- Rh2SrSiGe in Cm, no. 8: MACE-MPA-0 (machine-learned potential) transverse wave speed cT in a polycrystalline solid 2.638 km/s, θD from elastic constants 326.1 K
- Ni3NbTe4 in P-43m, no. 215: SG4 D(E) averaged from about 0.2 eV below to about 0.2 eV above EF 1.069 states/eV per atom